Calculated properties

InAl3O6 in R3, using the GaAl3O6 cell parameters by MACE-MPA-0 (machine-learned potential) → elastic constant C44 124.6 GPa, Poisson's ratio (Hill average) 0.297, longitudinal speed of sound in a polycrystal 9.155 km/s, transverse speed of sound in a polycrystal 4.920 km/s, elastic Debye temperature 785.4 K